{"compound": "Ti₅Ir₃", "space_group": "No. 123", "system": "Mo incorporated on the Ti sublattice (site 3 of 3), substituted fraction x = 1/20", "method": "DFT-PBEsol", "average DOS within approximately ±0.4 eV of the Fermi level [states/eV per atom]": 0.823}
{"compound": "Nb₂CN", "space_group": "No. 187", "method": "PET-MAD-S 1.6 (machine-learned potential)", "V/N [Å³/atom]": 11.0}
{"compound": "YSi₃", "space_group": "No. 139", "system": "Yb incorporated on the Y sublattice (site 1 of 2), substituted fraction x = 1/8", "method": "DFT-PBEsol", "length of lattice vector a [angstrom]": 7.144, "lattice parameter c [angstrom]": 10.69, "average of the 12 shortest interatomic distances from the doping site [angstrom]": 2.955, "change in average atomic volume [%]": -0.487}
{"compound": "Ba₂Mg₂Ga", "space_group": "No. 2", "system": "Al incorporated on the Ga sublattice, substituted fraction x = 1/6", "method": "PET-MAD-S 1.6 (machine-learned potential)", "energy of substitution [eV]": 0.51}
{"compound": "MnFeAs", "space_group": "No. 216", "system": "Mo incorporated on the Mn sublattice, substituted fraction x = 1/8", "method": "GAM", "remark": "doubtful", "average DOS within approximately ±0.4 eV of the Fermi level [states/eV per atom]": 0.718, "DOS spin polarization near E_F [%]": 89.51, "net spin magnetic moment per cell [Bohr magnetons]": 15, "maximum atom-resolved spin moment [Bohr magnetons]": 3.675}
{"compound": "Hf2InN", "space_group": "R3m", "system": "neutral Hf-on-In antisite, 28-atom cell", "method": "DFT-r2SCAN", "average outward relaxation of the first-neighbor shell around the defect [angstrom]": -0.017, "largest host-atom relaxation distance [angstrom]": 0.082}
{"compound": "LaNiBi", "space_group": "No. 194", "system": "In incorporated on the Bi sublattice, substituted fraction x = 1/12", "method": "DFT-HSE06", "energy of substitution [eV]": 1.42}
{"compound": "Mg₃Ru₂PtSn₃(10-10) slab", "space_group": "No. 189", "system": "19.4 Å thick", "method": "DFT-r2SCAN", "mean nearest-neighbour distance [angstrom]": 2.684, "slab thickness d between the centres of the outermost atoms [angstrom]": 17.98, "separation of the closest pair of atoms [angstrom]": 2.604}
{"compound": "NaGaSi", "space_group": "No. 194", "method": "DFT-HSE06", "electron band mass [mₑ]": 0.36}
{"compound": "Zr₂Ge", "system": "slab model of the (100) surface, roughly 8 Å in thickness, outermost Ge sites occupied by Si", "method": "GAM", "average DOS within approximately ±0.2 eV of the Fermi level [states/eV per atom]": 1.236}
{"compound": "Zr₂PdGa(110) slab", "space_group": "No. 123", "system": "6.4 Å thick", "method": "WC", "remark": "doubtful: it includes the strain energy of another functional's geometry", "specific surface energy [J m-2]": 1.69}
{"compound": "Ca₃Pd₂Au", "space_group": "No. 123", "method": "r2SCAN+SOC", "remark": "doubtful: it includes the strain energy of another functional's geometry", "enthalpy of formation [eV/atom]": -0.72}